Relaxed structures from a DFT study of N on O's site near the interface of amorphous Al2O3 on amorphous InGa3Zn2O8

They can include metastable forms and reference structures, such as a clean host or a free molecule. Learned potentials proposed many of the starting structures, and made any amorphous part.

A periodic cell (Al104Ga60In20NO315Zn40, charge +4, net moment 1 μB), relaxed in HSE06:
540
Lattice="11 11 0 -11 11 0 0 0 25.3497" pbc="T T T"
Ga -2.67 4.019 0.183
O -3.152 9.408 0.198
O 7.85 9.359 0.201
O -5.524 7.124 0.31
O 0.27 9.931 0.251
In 2.519 14.848 0.328
Ga -2.672 14.936 0.257
O 0.261 20.894 0.312
In 2.502 3.955 0.433
O 5.604 7.208 0.663
Zn 7.481 11.282 0.708
Zn -3.512 11.355 0.679
Zn 3.579 11.681 0.693
Zn -7.453 11.76 0.715
Ga -1.431 9.149 0.898
Ga 5.513 16.217 0.883
Ga 3.407 18.267 0.936
Ga -1.445 20.1 0.935
Ga 3.437 7.386 0.984
Ga -5.478 16.286 0.986
O 3.667 5.518 1.118
O -2.115 5.589 1.058
O 1.5 7.741 1.146
O 5.813 14.199 1.143
O 3.657 16.412 1.064
O -2.099 16.526 1.09
In -0.066 6.236 1.17
O -5.235 14.269 1.234
In -0.053 17.203 1.248
O 1.512 18.722 1.164
Zn -0.124 2.902 1.639
O -2.072 2.952 1.565
O -1.965 13.893 1.594
O 0.286 1.021 1.742
O 3.254 10.127 1.75
O 0.343 12.032 1.726
O 2.975 13.322 1.665
O -8.083 13.365 1.721
Zn -0.018 13.922 1.666
Zn -9.557 9.66 1.91
Zn 1.406 9.729 1.881
O -7.765 10.265 1.882
O -2.035 10.611 2.1
O 8.949 10.546 2.151
O 6.262 11.385 2.225
O -4.733 11.455 2.21
O 0.671 4.538 2.286
O -1.154 7.859 2.288
O -1.149 18.807 2.323
O 0.68 15.544 2.394
O -7.046 7.797 2.639
Ga 6.059 13.144 2.6
O -5.018 5.598 2.679
Zn -2.735 6.509 2.697
Ga -4.965 13.192 2.663
Zn -2.773 17.43 2.725
O 3.932 7.861 2.758
O -5.021 16.594 2.82
O -3.835 8.108 2.881
O 7.238 8.042 3.148
Ga 10.254 11.406 3.143
Ga -0.753 11.471 3.121
Zn -2.361 3.78 3.236
Ga -5.403 7.355 3.315
Zn -2.216 14.71 3.288
Ga 5.594 7.364 3.409
In -3.723 10.08 3.423
Ga 3.831 9.916 3.461
In 7.275 10.051 3.518
Ga -8.221 13.095 3.507
Ga 2.836 13.081 3.458
O 0.336 9.919 3.57
Ga -7.154 10.102 3.565
O 0.351 20.864 3.601
O 4.661 13.621 3.827
Zn 4.783 15.652 3.838
O 0.909 6.829 3.876
Ga -0.332 8.166 3.924
O 7.289 13.524 3.918
O -6.377 13.611 3.907
O -3.706 13.589 3.928
O 0.937 17.805 3.91
Ga 1.176 4.916 4.007
Zn -6.226 15.662 3.963
Ga -0.347 19.105 3.967
O 2.881 11.418 4.138
Ga 1.271 15.902 4.103
O -2.353 5.356 4.245
Zn 2.81 18.211 4.167
O -1.005 1.874 4.27
Zn 2.779 7.186 4.292
O -0.999 12.95 4.268
O -2.282 16.315 4.277
O 5.397 9.743 4.399
O -5.559 9.845 4.399
O -8.17 11.492 4.355
O 3.027 5.25 4.539
O 1.667 3.03 4.582
O 1.782 14.035 4.584
O 3.131 16.306 4.62
O -7.985 8.957 4.943
O -2.408 10.809 4.885
O 2.911 8.973 5.024
O 8.641 10.726 4.971
O -5.775 7.29 5.134
Zn -9.476 10.212 5.125
Zn 1.566 10.414 5.082
O 5.068 7.236 5.21
Ga -2.728 12.646 5.198
Ga 8.315 12.588 5.199
Ga 5.494 13.548 5.53
O -1.065 8.141 5.58
Ga -5.634 13.525 5.643
O 5.912 15.352 5.554
O 0.394 4.805 5.726
O -5.134 15.311 5.728
O -0.879 19.176 5.693
Zn -0.287 2.953 5.834
Ga -6.349 8.909 5.95
Zn -0.261 14.002 5.878
O 0.584 15.808 5.871
Ga 4.549 8.894 5.987
O 6.631 12.211 6.035
O -4.386 12.285 6.126
In -3.188 5.052 6.159
In -3.125 16.067 6.172
In 2.342 4.06 6.424
Zn 4.804 16.916 6.371
O -2.247 2.929 6.501
Zn -0.32 6.458 6.493
O -2.228 13.971 6.489
In 2.481 14.925 6.516
Zn 4.822 5.896 6.557
In -1.915 9.722 6.63
O 0.517 10.46 6.652
Zn -0.112 17.509 6.664
In 9.138 9.658 6.762
O -7.116 13.42 6.79
O 4.108 13.537 6.757
O -9.865 10.482 6.937
O -6.467 10.539 6.956
O 4.525 10.517 6.974
Zn -8.668 12.005 7.112
O -3.919 9.297 7.194
O 7.136 9.312 7.278
Ga 6.284 10.928 7.319
O 1.041 2.587 7.431
O -1.849 5.842 7.437
Ga -4.698 10.948 7.388
O 1.034 13.539 7.448
O -1.718 16.824 7.432
O 3.279 5.422 7.533
O 1.126 7.263 7.495
O -4.676 6.057 7.619
O -4.562 17.156 7.63
O -6.747 8.151 7.726
Zn 1.594 11.669 7.745
O 3.641 16.17 7.717
O 1.368 18.296 7.652
O 4.252 8.16 7.826
Ga 0.765 8.964 7.765
O -2.138 11.383 8.013
O 9.028 11.386 8.069
Ga 1.07 20.016 8.074
Zn 2.77 6.975 8.543
O -0.965 9.101 8.528
Ga 4.515 13.047 8.477
In -2.849 13.309 8.486
In 8.136 13.28 8.523
Ga -6.481 13.102 8.607
O -0.76 20.06 8.556
In -4.783 7.892 8.694
Ga -7.053 9.867 8.658
Ga 3.889 9.915 8.685
O -4.819 12.312 8.736
O 6.195 12.26 8.664
Zn 2.931 17.762 8.73
In 6.247 8.004 8.809
O 2.039 9.711 8.812
O -7.729 11.793 8.858
O 3.227 11.863 8.924
Ga 5.513 15.915 8.936
O -3.81 4.057 9.103
O -6.394 14.852 9.111
Ga -5.041 16.108 9.082
Ga 0.457 2.71 9.182
Zn -2.138 5.137 9.17
Ga 0.504 13.793 9.232
Zn -1.91 16.177 9.204
O -3.577 15.099 9.253
O -8.713 9.444 9.431
O -1.204 14.265 9.519
O -1.22 3.312 9.634
O -5.445 9.767 9.593
O 5.496 9.818 9.647
Ga -1.333 10.95 9.687
O 0.313 11.926 9.696
O 4.56 14.416 9.696
Ga 9.732 10.945 9.77
O -6.136 6.417 9.874
Ga -1.563 8.003 9.889
O 1.686 15.046 9.889
O 0.269 1.028 9.961
O 1.601 3.982 10.048
O 5.083 6.441 10.022
O -3.262 7.384 10.004
O -3.152 18.427 9.968
Ga -1.441 19.017 9.967
O -0.946 6.329 10.288
Zn -8.965 11.246 10.33
Zn 1.984 11.2 10.383
Ga 3.404 4.047 10.468
O 2.168 7.115 10.51
Zn 6.373 11.317 10.547
O 8.299 12.041 10.541
O -2.681 12.05 10.519
O -0.91 17.325 10.476
Zn -4.588 11.267 10.551
O 2.072 18.026 10.745
Ga 3.159 14.489 10.891
In 0.808 5.674 11.002
O -1.232 9.514 10.998
O -6.932 13.363 10.971
O -1.159 20.523 11.02
O 3.038 9.914 11.284
In 0.792 16.482 11.263
N -7.915 12.627 11.465
Ga -6.57 6.626 11.645
O 2.537 12.878 11.608
In -1.77 13.604 11.648
In -1.72 2.465 11.711
Zn -3.12 6.248 11.681
Ga 4.698 6.536 11.832
Zn -2.895 17.37 11.793
Ga 2.021 19.587 11.814
Ga 2.319 8.387 11.881
O 3.661 4.97 11.998
O 0.024 14.595 12.029
O -9.143 10.433 12.106
O 5.426 12.032 12.084
O 3.605 15.885 12.066
O -2.523 4.428 12.195
O -5.459 11.5 12.247
O -2.714 15.434 12.2
O -7.184 8.279 12.261
O -4.907 6.738 12.506
O 6.322 6.901 12.499
Zn 3.765 11.205 12.541
O 0.138 2.728 12.695
O -8.246 13.024 12.676
Ga -1.116 9.06 12.787
O 3.645 7.609 12.943
O 0.679 8.259 12.886
O -0.618 12.12 12.865
Ga 1.169 12.57 12.883
O 0.423 5.543 13.031
O -2.419 7.731 12.964
Zn -6.339 9.891 13.044
O 10.256 11.361 12.972
Ga -9.946 11.917 12.974
O -2.344 18.934 13.042
Ga -1.051 20.337 12.955
O 0.624 19.336 13.117
Ga -4.765 12.679 13.42
O 0.713 16.637 13.383
O 2.06 11.066 13.54
Ga 6.291 12.816 13.454
Zn -6.887 14.825 13.509
Ga 6.902 8.232 13.645
O 8.157 13.073 13.63
O -5.001 14.481 13.585
Ga -4.129 7.959 13.674
O -2.919 13.036 13.674
O 6.095 14.645 13.656
Al -0.009 4.047 13.816
Al -3.14 4.096 13.814
Al -3.18 14.981 13.83
Al 0.082 15.064 13.751
Zn 4.261 15.275 13.751
O -4.491 9.751 13.937
O 6.599 10.007 13.859
Al 0.71 6.939 14.088
O 1.299 13.863 14.14
Al 0.752 18.069 14.348
O -1.292 9.964 14.37
Ga -1.508 11.917 14.584
O -1.507 4.143 14.74
O -7.492 9.266 14.72
Ga 9.395 11.734 14.683
O -1.43 15.05 14.671
O -3.485 5.627 14.796
Al 3.778 7.424 14.799
O 9.663 9.865 14.779
O -9.251 11.77 14.785
O -3.521 16.451 14.836
O 4.24 5.526 14.9
O 2.119 6.606 15.015
O 5.792 7.504 15.118
O 3.382 9.226 15.111
O 5.516 12.325 15.111
O 4.271 16.774 15.124
O 1.107 3.986 15.192
O -0.585 7.18 15.241
Al 2.079 10.451 15.183
O -5.414 12.212 15.167
Al -7.133 7.598 15.315
O -5.162 7.554 15.267
O 2.2 17.838 15.288
Al -8.767 10.206 15.433
Al -4.463 10.722 15.413
Al 6.411 10.778 15.391
O -7.661 14.111 15.393
O 3.393 14.468 15.461
O -0.593 18.103 15.457
Al 2.648 4.943 15.623
Al -5.137 16.678 15.622
Al 1.502 2.296 15.683
Al -5.054 5.73 15.703
Al -2.098 6.347 15.708
Al -2.168 17.295 15.706
O -0.467 1.909 15.759
Al -0.979 8.922 15.83
O -0.441 12.885 15.917
Al 1.471 13.51 15.889
Al 2.624 16.125 15.905
O 0.682 9.641 16.023
O -2.866 11.26 15.951
O 7.976 11.387 15.96
O 2.333 11.965 16.049
O -2.607 8.08 16.122
Al -1.035 19.754 16.086
O 0.817 20.395 16.108
Al -6.136 13.554 16.172
Al 4.808 13.649 16.162
O 0.979 15.291 16.192
O -2.708 18.978 16.156
Al -1.299 3.414 16.424
Al -1.21 14.48 16.445
O -5.188 15.009 16.491
O 5.906 15.05 16.474
O -5.184 9.712 16.614
O 5.745 9.665 16.558
Al 6.625 8.073 16.771
Al -4.256 8.156 16.798
Al 4.073 9.227 16.769
O 3.977 7.484 16.894
O -1.978 5.099 17.016
O -2.888 13.796 16.974
O -2 16.094 17.007
O -7.039 7.845 17.142
O -8.016 10.51 17.109
O 8.148 13.789 17.116
O -4.364 17.234 17.235
O -4.29 6.292 17.289
O 2.453 5.153 17.388
Al -3.681 15.352 17.402
O 1.677 2.199 17.466
Al -3.658 4.356 17.455
Al -2.947 12.135 17.515
Al -6.618 9.5 17.571
O 2.903 10.143 17.582
Al 7.989 12.104 17.558
O -6.6 12.861 17.725
O 4.411 12.887 17.661
O 2.767 16.34 17.665
Al 1.162 9.585 17.769
O 1.647 13.507 17.829
Al 1.07 20.492 17.833
Al 2.762 11.975 17.914
O -0.37 3.397 18.038
Al 2.823 6.827 18.03
O -0.742 20.025 18.127
O 1.436 7.889 18.169
O -0.714 9.098 18.176
Al -8.165 12.024 18.161
O -0.606 14.428 18.226
Al 1.266 15.335 18.191
Al 2.965 17.951 18.316
Al 0.079 1.676 18.429
Al 1.194 4.364 18.388
O 6.603 11.482 18.395
O -4.359 11.557 18.397
O 9.519 11.733 18.405
O 6.916 8.412 18.502
O -4.109 8.474 18.536
O -1.519 11.81 18.488
O 1.536 18.961 18.455
O 0.142 5.734 18.598
O -9.932 11.074 18.597
O 0.985 11.172 18.601
Al 0.036 12.782 18.568
O 0.207 16.717 18.573
Al -1.516 5.111 18.983
Al -3.698 6.801 19.009
Al -0.201 7.462 18.969
Al -1.442 15.995 18.967
Al -3.69 17.713 18.971
O -1.961 6.866 19.125
O -3.426 15.7 19.131
Al -0.198 18.348 19.07
O -3.381 4.682 19.151
Al 5.218 12.432 19.211
O -1.94 17.792 19.156
O -6.351 9.606 19.28
Al -5.707 12.469 19.281
Al 9.551 10.214 19.359
Al -1.417 10.271 19.367
O 4.695 9.263 19.529
Al 6.428 9.865 19.523
O 3.496 6.644 19.633
Al -4.538 9.938 19.578
O 3.474 11.865 19.65
O -7.557 11.909 19.804
O 3.667 17.762 19.912
O 1.965 4.16 20.005
O 1.952 15.252 20.045
O 0.631 1.859 20.125
O 5.996 6.344 20.114
O 6.083 13.771 20.141
O -4.872 6.308 20.205
O 8.079 10.112 20.223
O -2.898 10.168 20.249
O -4.932 13.805 20.216
O 0.563 12.862 20.279
Al 4.92 7.745 20.511
Al -9.898 11.119 20.499
Al 1.09 11.118 20.489
O -1.131 4.658 20.647
O -8.824 9.711 20.604
O 2.178 9.693 20.597
O 5.732 11.33 20.647
Al 6.279 15.543 20.555
Al -4.796 15.605 20.555
O 0.249 7.479 20.674
Al 3.862 10.401 20.652
O -5.269 11.361 20.682
O -1.091 15.675 20.703
Al 3.016 5.429 20.787
O -0.451 10.302 20.796
Al -7.113 10.361 20.8
Al 3.04 16.406 20.843
O 0.249 18.43 20.773
O -0.446 21.292 20.763
Al -5.912 7.47 21.065
Al 1.354 2.984 21.235
O -4.694 8.801 21.219
Al 1.417 14.015 21.214
O 6.336 8.668 21.303
O 4.424 4.53 21.376
O 4.473 15.489 21.388
Al 0.092 5.819 21.521
Al 1.778 8.123 21.521
Al 6.684 12.654 21.484
Al -4.321 12.692 21.595
Al 0.189 16.753 21.6
Al 1.809 19.151 21.563
O 3.664 8.085 21.806
O 1.854 6.172 21.87
O -7.271 8.444 21.873
Al 7.706 9.537 21.866
Al -3.314 9.687 21.9
O -3.705 4.781 22.047
O 8.358 13.273 21.96
O -2.658 13.37 21.964
O -3.741 15.863 22.04
O 1.976 17.282 21.95
Al -2.02 4.118 22.134
Al -2.08 15.197 22.099
O 2.776 13.368 22.209
O -9.94 11.442 22.264
O 1.088 11.368 22.288
O -8.287 13.474 22.285
O 0.397 3.904 22.358
O 0.623 15.016 22.405
O 3.965 10.847 22.481
Al -0.302 10.203 22.604
O -7.042 10.993 22.558
Al 4.235 14.248 22.614
Al -0.305 21.171 22.597
O -1.15 6.046 22.745
O -1.853 9.115 22.731
Al -6.81 14.364 22.684
O -1.816 20.001 22.684
O -5.775 6.687 22.799
O 7.193 11.069 22.8
O -3.891 11.167 22.804
O 5.705 13.305 22.828
O -5.33 13.417 22.89
O -1.093 16.918 22.866
O 0.872 8.804 23.02
Al 2.56 11.768 23.038
O 0.901 19.851 23.046
Al -8.486 11.856 23.08
Al -4.338 5.813 23.344
O 5.063 6.371 23.378
Al 4.271 7.884 23.434
Al -4.373 16.752 23.437
Al -1.659 7.507 23.509
Al -6.708 8.048 23.508
Al 5.444 10.8 23.487
Al 8.526 12.329 23.474
Al -1.663 18.426 23.543
Al -5.557 10.947 23.555
Al -2.257 12.734 23.581
O -1.702 3.757 23.936
O -3.365 7.179 23.922
O 10.014 11.432 23.875
O -0.941 11.577 23.907
O -1.659 14.591 23.909
O 5.51 9.104 23.997
O -5.482 9.23 24.049
O -3.356 18.11 23.967
Al 0.069 3.938 24.059
Al 0.095 15.028 24.051
O -6.926 14.491 24.44
O 4.134 14.457 24.36
O 2.971 8.066 24.61
O 2.943 19.008 24.599
O -4.356 4.659 24.739
O -8.877 11.54 24.727
O 2.161 11.576 24.7
Al 5.766 13.523 24.746
Al 1.128 8.423 24.768
O 7.559 12.867 24.849
Al -5.258 13.65 24.809
O -4.316 15.591 24.823
Al 1.096 19.403 24.789
O 5.167 11.802 24.911
O -3.435 12.985 24.895
O 0.941 5.151 24.967
O -0.676 7.746 24.962
Al -4.328 8.247 24.997
Al 6.654 8.189 25.01
O -5.828 11.909 24.995
O 0.956 16.194 25.023
O -0.671 18.714 24.98
O 0.536 2.579 25.062
O 0.622 13.655 25.057
Al 0.457 11.793 25.225
Al 0.416 0.747 25.256
